Simulation summary

rutile germania, As_{Ge}-N_{O} associate, charge +1, spin 1/2, about Cs symmetry, nucleus: O with 1 As at 1.85 Å and 2 Ge at 1.94 Å, 2.43 Å from the atom with the most spin; r2SCAN on HSE06 geometries; nuclear quadrupole coupling constant of ¹⁷O: 8.29 MHz; Voronoi atomic spin population ρ: 0.002 electrons
α-aluminum oxide in #167, Co_{Al} center, charge -2, spin 1, about C3 symmetry, nucleus: O with 4 Al at 1.81 to 2.08 Å, 4.23 Å from the atom with the most spin, mean of 3 alike; PBEsol on HSE06 geometries (remark: the sign means little, as η is near 1); nuclear quadrupole coupling constant of ¹⁷O: 2.05 MHz
monoclinic hafnia in #14, vanadium on the Hf site, charge -2, spin 3/2, about C1 symmetry, nucleus: O with 3 Hf at 2.09 to 2.21 Å and 1 V at 2.28 Å, 2.28 Å from the atom with the most spin; r2SCAN on HSE06 geometries; nuclear quadrupole coupling constant of ¹⁷O: 0.41 MHz; Voronoi atomic spin population ρ: 0.033 electrons
HfZrO4 in Pc, W on Hf's site next to Y on Hf's site, polar orthorhombic phase, Hf and Zr in alternate (001) planes, charge -1, spin 1, about C1 symmetry, nucleus: O with 1 W at 2.06 Å, 2 Zr at 2.11 to 2.22 Å and 1 Y at 2.35 Å, 2.06 Å from the atom with the most spin; r2SCAN on HSE06 geometries; nuclear quadrupole coupling constant of ¹⁷O: -2.66 MHz; Voronoi atomic spin population ρ: 0.065 electrons
β-gallium(III) oxide, Fe_{Ga}-Ge_{Ga} associate, charge 0, spin 2, on the Ga site with 4 O at a mean 1.84 Å and the Ga site with 6 O at a mean 2.00 Å, about C1 symmetry, nucleus: O with 3 Ga at 1.84 to 2.02 Å and 1 Fe at 2.19 Å, 2.19 Å from the atom with the most spin; r2SCAN on HSE06 geometries (remark: the sign means little, as η is near 1); nuclear quadrupole coupling constant of ¹⁷O: 3.18 MHz
monoclinic zirconium dioxide, C_{O}-Sr_{Zr} associate, charge -1, spin 1/2, on the O site with 3 Zr at a mean 2.09 Å, about C1 symmetry, nucleus: O with 3 Zr at 2.04 to 2.16 Å, 2.73 Å from the atom with the most spin; hybrid DFT (HSE06) (remark: the sign means little, as η is near 1); nuclear quadrupole coupling constant of ¹⁷O: 0.55 MHz; ηQ: 0.93
MgO (magnesium oxide) in #225, Sc_{Mg}-V_{Mg} associate, charge 0, spin 1/2, about Cs symmetry, nucleus: O with 5 Mg at 2.00 to 2.06 Å, 3.06 Å from the atom with the most spin; r2SCAN on HSE06 geometries (remark: HSE06, which gave the structure, may spread the hole too far); nuclear quadrupole coupling constant of ¹⁷O: 0.98 MHz; Voronoi atomic spin population ρ: 0.058 electrons
tetragonal STO, Cr_{Ti} center, charge +1, spin 1/2, about C1 symmetry, nucleus: O with 1 Ti at 1.83 Å, 1 Cr at 2.11 Å and 3 Sr at 2.67 to 2.78 Å, 2.11 Å from the atom with the most spin; r2SCAN on HSE06 geometries (remark: some of the distortion may be the host's own); nuclear quadrupole coupling constant of ¹⁷O: -1.75 MHz; Voronoi atomic spin population ρ: 0.011 electrons
rutile tin dioxide, Mo_{Sn} center, charge +1, spin 1/2, about D2h symmetry, nucleus: O with 3 Sn at 2.06 to 2.07 Å, 4.97 Å from the atom with the most spin, mean of 4 alike; r2SCAN on HSE06 geometries; nuclear quadrupole coupling constant of ¹⁷O: 6.40 MHz; Voronoi atomic spin population ρ: 0.002 electrons
rutile (titanium dioxide), Tc_{Ti} center, charge 0, spin 3/2, about D2h symmetry, nucleus: O with 2 Ti at 1.94 to 1.96 Å and 1 Tc at 1.99 Å, 1.99 Å from the atom with the most spin, mean of 4 alike; hybrid DFT (HSE06) (remark: the sign means little, as η is near 1); nuclear quadrupole coupling constant of ¹⁷O: -2.78 MHz; ηQ: 0.99
bixbyite indium(III) oxide in #206, Mg_{In}-F_{i} associate, charge -1, spin 1/2, on the In site with 6 O at a mean 2.18 Å, about C1 symmetry, nucleus: O with 1 Mg at 2.01 Å and 2 In at 2.18 to 2.26 Å, with the most spin; r2SCAN on HSE06 geometries (remark: a lower, rearranged state exists); nuclear quadrupole coupling constant of ¹⁷O: -13.1 MHz; Voronoi atomic spin population ρ: 0.823 electrons
wurtzite ZnO in P63mc, Ag on Zn's site next to Na on Zn's site, charge -1, spin 1/2, about Cs symmetry, nucleus: O with 4 Zn at 1.96 to 1.98 Å, 4.9 Å from the atom with the most spin, mean of 2 alike; r2SCAN on HSE06 geometries (remark: sensitive to the k-mesh); nuclear quadrupole coupling constant of ¹⁷O: 0.46 MHz; Voronoi atomic spin population ρ: 0.009 electrons
cubic yttria in #206, Al_{Y}-Al_{Y} associate, charge -1, spin 1/2, on the Y site with 6 O at a mean 2.28 Å and the Y site with 6 O at a mean 2.28 Å, about C1 symmetry, nucleus: O with 1 Al at 1.86 Å and 3 Y at 2.37 to 2.40 Å, 2.4 Å from the atom with the most spin; r2SCAN on HSE06 geometries; nuclear quadrupole coupling constant of ¹⁷O: -2.04 MHz; Voronoi atomic spin population ρ: 0.047 electrons
HfSiO4 (hafnium silicate) in #141, Al_{Si}-Si_{Hf} associate, charge 0, spin 1/2, about C1 symmetry, nucleus: O with 1 Si at 1.63 Å and 2 Hf at 2.13 to 2.24 Å, 4.92 Å from the atom with the most spin; hybrid DFT (HSE06) (remark: a lower, rearranged state exists; the sign means little, as η is near 1); nuclear quadrupole coupling constant of ¹⁷O: -2.79 MHz; ηQ: 0.90
zircon-type ZrSiO4, La_{Zr}-N_{O} associate, charge 0, spin 1, about Cs symmetry, nucleus: O with 1 Si at 1.60 Å and 2 Zr at 2.14 to 2.27 Å, 2.69 Å from the atom with the most spin, mean of 2 alike; hybrid DFT (HSE06) (remark: the ground state is unsure; the sign means little, as η is near 1); nuclear quadrupole coupling constant of ¹⁷O: 2.44 MHz; ηQ: 0.96
h-boron nitride, C_{N}-O_{N} associate, at the measured lattice, charge +1, spin 1/2, about Cs symmetry, nucleus: O with 3 B at 1.47 to 1.50 Å, part of the defect, 2.54 Å from the atom with the most spin; r2SCAN on HSE06 geometries; nuclear quadrupole coupling constant of ¹⁷O: 4.78 MHz; Voronoi atomic spin population ρ: 0.007 electrons
A-type lanthana, Ti_{La} center, charge 0, spin 1/2, about Cs symmetry, nucleus: O with 1 Ti at 1.98 Å and 3 La at 2.36 to 2.37 Å, 1.98 Å from the atom with the most spin; hybrid DFT (HSE06) (remark: the sign means little, as η is near 1); nuclear quadrupole coupling constant of ¹⁷O: -1.55 MHz; ηQ: 0.95